DFT results

PBE0@PBE run on indium gallium selenide (InGaSe2) (R3m, No. 160) (remark: doubtful: the step to a band edge, which was taken from another method's bands, may not hold here) finished: calculated smallest direct gap = 1.225 eV
r2SCAN run on cubic CdSe (F-43m, No. 216), (110) slab, 12.9 Å thick film finished: electron affinity = 4.35 eV [measured: CdSe (P63mc): electron affinity 4.95 eV (approximate value)]
PBEsol run on InAl2As3 (I-4m2), (100) surface, 8.2 Å film finished: calculated band gap = 0.97 eV
SevenNet-0 (machine-learned potential) run on B31 NiSi, (100) slab, 12.8 Å thick film finished: surface energy = 1.68 J/m²
PBE run on 4H-Ge, (0001) slab, 13.3 Å film with H-terminated surfaces finished: surface energy relative to the bulk and H2 molecules = 0.278 J/m²
LDA run on aluminum niobium oxide (AlNbO4) (Cmmm, No. 65), N substitutional on O (next to 1 Al and 2 Nb), 1-in-16 replacement finished: substitution energy = 5.01 eV
PBEsol run on lead zirconium titanium oxide (Pb3ZrTi2O9) (Pm, No. 6) finished: lattice constant a = 5.789 Å, lattice constant b = 3.961 Å, lattice constant c = 8.931 Å
revPBE run on Cu3Au-type Pt3Mn, (111) slab, 8.9 Å thick film (remark: doubtful) finished: density of states within about 0.2 eV of the Fermi level = 0.948 states/eV per atom
PBEsol run on CaTaFe4 (F-43m), neutral Ta vacancy, 24-atom cell, from the pure elements finished: defect formation energy = 1.65 eV
EAM (force field) run on Ni-Fe compound Ni3Fe (Pmmn, No. 59), (100) slab, 4.1 Å thick film finished: surface energy = 1.57 J/m²
rev-vdW-DF2 run on In2BrI (Amm2, No. 38), ultrathin sheet, 3-layer finished: calculated smallest direct gap = 1.467 eV
AM05 run on Ni-Al-Bi compound Ni6AlBi (Pmm2, No. 25) finished: density of states within about 0.4 eV of the Fermi level = 0.833 states/eV per atom
PBEsol run on indium gallium nitride (InGa2N3) (P3m1, No. 156), Mn substitutional on Ga (site 1 of 4), 1-in-12 replacement finished: calculated widest gap near the Fermi level = 0.215 eV
PET-OMat-S+D3(BJ) (machine-learned potential) run on magnesium cadmium zinc sulfide (MgCd2ZnS4) (Pm, No. 6), neutral vacant S site (next to 1 Cd, 1 Mg and 2 Zn), biaxially strained by -1.2% in (001) (hexagonal {10-10}), supercell of 32 atoms, referenced to the elemental phases finished: defect formation energy = 3.34 eV
r2SCAN run on Bi2VSbO8 (P-1) (remark: doubtful: it includes the strain energy of another functional's geometry) finished: energy of mixing from BiSbO4 and BiVO4 in the C2/c structure = 10.24 meV/atom
PBEsol run on hexagonal MgCsCl3, (11-20) slab, 14.9 Å thick film finished: electron affinity = 1.63 eV
r2SCAN run on SnPb4Se2Te3 (Cm, No. 8), neutral vacant Te site (site 3 of 3), simulation box of 30 atoms finished: mean outward shift of the defect site's first shell of neighbours = -0.155 Å, largest shift of a host atom = 0.526 Å
r2SCAN run on MoWS3Se (P3m1, No. 156), Re substitutional on Mo, 1-in-4 replacement (remark: doubtful: it includes the strain energy of another functional's geometry) finished: substitution energy = 1.99 eV
revPBE run on AlGaBAs3 (P3m1, No. 156), (11-20) slab, 7.7 Å thick film finished: calculated smallest direct gap = 1.018 eV
PBE run on Co3CuAg2Sn2 (Pmm2) (remark: doubtful) finished: volume = 15.6 Å³ per atom
PBEsol run on rhombohedral In2O3, Ce substitutional on In, 1-in-12 replacement (remark: doubtful) finished: substitution energy = -4.14 eV
r2SCAN+rVV10 run on Pb4SSeTe2 (Pmm2, No. 25) finished: calculated widest gap near the Fermi level = 0.634 eV, calculated gap between filled and empty levels = 0.634 eV
revPBE run on zinc-blende SiGe (F-43m) finished: volume = 22.2 Å³ per atom
r2SCAN+D3(BJ) run on calcium copper oxide (Ca2CuO3) (Immm, No. 71), (001) slab, 6.0 Å thick film finished: work function = 2.62 eV
r2SCAN+SOC run on PbSiGe2 (Pmn21) (remark: doubtful: it includes the strain energy of another functional's geometry) finished: energy of formation = 0.19 eV per atom
PBEsol run on C54-TiSi2, (010) slab, 6.1 Å thick film finished: surface energy = 2.13 J/m²
HSE06@PBE run on tin lead sulfide (SnPb2S3) (I4/mmm, No. 139), (110) slab, 6.0 Å thick film finished: electron affinity = 2.75 eV
PBEsol run on rock-salt KI, (001) slab, 17.5 Å thick film finished: calculated band gap = 3.97 eV [measured: bulk KI (B1 (NaCl-type), Fm-3m): band gap 6.2 eV]
PBE run on tetragonal Fe2As (P4/nmm, No. 129), (100) slab, 5.5 Å thick film finished: net moment = 1.62 μB per atom
HSE06@PBE run on lithium indium sulfide (LiInS2), (11-20)-cut slab, ~8 Å thick, indexed on the ordered crystal's axes finished: calculated band gap = 3.49 eV
PBEsol run on Nb-W compound Nb2W3 (Fmmm, No. 69), (010) slab, 6.8 Å thick film finished: mean distance to the nearest neighbour = 2.722 Å, distance between the film's outermost nuclei = 4.604 Å, shortest distance between two atoms = 2.684 Å
r2SCAN run on Sn3GeO8 (P2, No. 3), Ga substitutional on Sn (site 1 of 3), 1-in-6 replacement finished: calculated widest gap near the Fermi level = 2.031 eV, calculated gap between filled and empty levels = 0.000 eV